MACE-MPA-0 (machine-learned potential) gives a neutral W-site vacancy (V(W)) (next to 4 Se and 2 Te) in ordered W0.5Mo0.5Se1.5Te0.5 [Pmm2] (24 atoms per supercell, pure elements as reference) (remark: doubtful: it includes the strain energy of another functional's geometry) a formation energy E_f of 2.00 eV.
PET-OMat-S (machine-learned potential) predicts that neutral Fe on the Ge site (Fe(Ge)) in Fe6BGe2 [P-62m] (27 atoms per supercell, pure elements as reference) has a formation energy E_f of 0.84 eV.
r2SCAN+rVV10 predicts that neutral interstitial Mn (Mn(i)) in BaMnS2O8 [R-3] (36 atoms per supercell, pure elements as reference) (remark: doubtful: it includes the strain energy of another functional's geometry) has a formation energy E_f of 2.50 eV.
DFT-PBEsol gives a neutral Be-site vacancy (V(Be)) in MgBeCd2Te4 [Cm] (48 atoms per supercell, pure elements as reference) (remark: doubtful: it relaxed to a cell whose proportions differ from the given one's by over 8%) a formation energy E_f of 1.82 eV.
optB88-vdW predicts that neutral Sb on the In site (Sb(In)) in Au2AgInSb [P3m1] (30 atoms per supercell, pure elements as reference) (remark: doubtful: it includes the strain energy of another functional's geometry) has a formation energy E_f of 0.66 eV.
DFT-r2SCAN gives neutral Ta on the Mo site (Ta(Mo)) in Ta7Mo [P-1] (32-atom cell, Ta-rich growth conditions) a formation energy E_f of 0.07 eV.
DFT-HSE06 gives the neutral O interstitial (O(i)) in ordered ZnS0.75Te0.25 [P-4m2] (32 atoms per supercell, pure elements as reference) (remark: doubtful: it includes the strain energy of another functional's geometry) a formation energy E_f of -0.03 eV.
DFT-PBEsol gives a neutral Cs-site vacancy (V(Cs)) in Cs2LiYI6 [Fm-3m] (40 atoms per supercell, pure elements as reference) a formation energy E_f of 4.17 eV.
DFT (LDA) predicts that neutral interstitial Te (Te(i)) in BeZnSeTe [Pmm2] (32 atoms per supercell, pure elements as reference) (remark: doubtful: it includes the strain energy of another functional's geometry) has a formation energy E_f of 2.10 eV.
DFT-HSE06 gives a neutral Ge-site vacancy (V(Ge)) (next to 2 Ge and 2 Si) in Sn5Ge4Si3 [Cm] (36 atoms per supercell, pure elements as reference) (remark: doubtful: it includes the strain energy of another functional's geometry) a formation energy E_f of 0.58 eV.
DFT-r2SCAN gives a neutral Se-site vacancy (V(Se)) (site 2 of 3) in Tl2SiSe3 [P-1] (36 atoms per supercell, pure elements as reference) a formation energy E_f of 2.18 eV.
DFT-PBEsol gives neutral Si on the Ni site (Si(Ni)) in TiNiSi4 [C2/m] (36 atoms per supercell, pure elements as reference) a formation energy E_f of 3.23 eV.
DFT-HSE06 predicts that a neutral Zr-site vacancy (V(Zr)) in ScZr2Al [P4/mmm] (32 atoms per supercell, pure elements as reference) (remark: doubtful: it includes the strain energy of another functional's geometry) has a formation energy E_f of 1.78 eV.
DFT-r2SCAN gives a neutral Mg-site vacancy (V(Mg)) (next to 6 Mg, 4 Sc and 2 Zr) in Mg3ScZr2 [C2/m] (36 atoms per supercell, pure elements as reference) a formation energy E_f of 1.72 eV.
DFT-HSE06 predicts that a neutral Si vacancy in SnGe2SiO8 [P2/m] (48-atom cell, from the pure elements) (remark: doubtful: it includes the strain energy of another functional's geometry) has a formation energy E_f of 14.91 eV.
PET-OMAD-S (machine-learned potential) gives a neutral W-site vacancy (V(W)) in Ta5WAl2C4 [P-3m1] (48 atoms per supercell, pure elements as reference) a formation energy E_f of 1.79 eV.
DFT-r2SCAN predicts that a neutral Hf-site vacancy (V(Hf)) in MgHfRhGa [F-43m] (32 atoms per supercell, pure elements as reference) has a formation energy E_f of 1.42 eV.
SevenNet-l3i5 (machine-learned potential) gives a neutral N-site vacancy (V(N)) (next to 4 Sc and 2 Zr) in ZrSc3N4 [Pm-3m] (32 atoms per supercell, pure elements as reference) a formation energy E_f of 4.10 eV.
DFT-PBEsol gives a neutral Ni vacancy (site 2 of 2) in CoPtNi6 [P-6m2] (24-atom cell, from the pure elements) a formation energy E_f of 1.54 eV.
MACE-MPA-0 (machine-learned potential) predicts that a neutral Y vacancy (16-fold site) in Y3Cu7Zn2 [C2/m] (36-atom cell, from the pure elements) has a formation energy E_f of 1.45 eV.
r2SCAN+rVV10 predicts that a neutral Se interstitial in Ca5Se4Te [I4/m] (30-atom cell, from the pure elements) has a formation energy E_f of 1.74 eV.
DFT-r2SCAN predicts that a neutral Te-site vacancy (V(Te)) (site 1 of 5) in Hg2Zn4SeTe5 [P3m1] (36 atoms per supercell, pure elements as reference) has a formation energy E_f of 3.13 eV.
PET-MAD-S 1.6 (machine-learned potential) predicts that a neutral N-site vacancy (V(N)) (site 2 of 4) in W2N3 [Cm] (30-atom cell, W-rich growth conditions) has a formation energy E_f of 1.29 eV.
DFT-r2SCAN predicts that a neutral Mo interstitial in SrMo2Si2C [P4/mmm] (24-atom cell, from the pure elements) has a formation energy E_f of 4.53 eV.